DFT results

Crystal; Case; Theory; Remark; Intrinsic coercive field from the maximum slope of the switching path, forward [MV/cm]; Intrinsic coercive field from the maximum slope of the switching path, backward [MV/cm]
Mg-doped polar orthorhombic (Pca2_1) HfO2 with Mg on 3.12% of cation sites, compensating vacancies on 1.56% and uncompensated vacancies on 1.56% of the O sites; 0 GPa, one Hf31MgO62 quasirandom supercell, spatially uniform +P to −P switching, cross-plane oxygen motion through Pbcm; GGA-PBEsol; "the same calculation in r2SCAN+rVV10 missed its lab check; real films switch at far lower fields"; 17.4; 17.3
polar Pca2₁ phase of HfO2 with 6.25 cat.% La and 6.25 cat.% Ta; (001) epitaxial film, biaxial strain of 0%, alloy modelled by one Hf28La2Ta2O64 SQS, spatially uniform switching by oxygen transit through the metal planes, via Pbcm; GGA-PBEsol; "the same calculation in r2SCAN+rVV10 missed its lab check; real films switch at far lower fields"; 17.9; 17.4
(Zn, Zr)-codoped w-AlN with Zn on 8.33% and Zr on 8.33% of cation sites; (0001) film with εxx = εyy = +3% in the film plane, one Al40Zn4Zr4N48 SQS supercell, all dipoles reversed together via the layered hexagonal structure; DFT-LDA; "the same calculation in r2SCAN+rVV10 missed its lab check; real films switch at far lower fields"; 15.8; 16.3
polar orthorhombic (Pca21) HfO2 with Sc on 6.25% of the cation sites and compensating vacancies on 1.56% of the O sites; (001)-oriented film at 0% epitaxial strain, biaxial, one Hf30Sc2O63 special quasirandom structure, uniform switching through the t-phase; r²SCAN; "the same calculation in r2SCAN+rVV10 missed its lab check; real films switch at far lower fields"; 15.6; 14.8
Pca2₁ HfO2 with 12.5% Ti on the cation sites; (001)-oriented film at -2% epitaxial strain, biaxial, one Hf28Ti4O64 special quasirandom structure, uniform switching through the t-phase; r²SCAN+rVV10; "this method missed its lab check; the tetragonal structure is distorted; real films switch at far lower fields"; 16.1; 27.2
polar orthorhombic (Pca21) HfO2 with Gd on 12.5% of the cation sites and compensating vacancies on 3.12% of the O sites; (111) film, 0% biaxial strain, Hf28Gd4O62 SQS cell, homogeneous polarization switching with polar and spacer layers interchanged; DFT-LDA; "the same calculation in r2SCAN+rVV10 missed its lab check; includes an atom's hop to another site; real films switch at far lower fields"; 9.0; 3.4
wurtzite AlN with Ga on 12.5% of the cation sites and Lu on 12.5% of the cation sites; stress-free, one quasi-random Al36Ga6Lu6N48 cell, uniform polarization reversal through the layered hexagonal structure; r²SCAN+rVV10; "this method missed its lab check; real films switch at far lower fields"; 28.3; 28.7
polar orthorhombic (Pca21) Hf0.75Zr0.25O2 with Mg on 3.12% of the cation sites and compensating vacancies on 1.56% of the O sites; mechanically free, single SQS configuration Hf23Zr8MgO63, uniform polarization flip, spacer layers turn polar and polar layers turn into spacers; r²SCAN+rVV10; "this method missed its lab check; another path to the same state is lower; real films switch at far lower fields"; 17.8; 15.3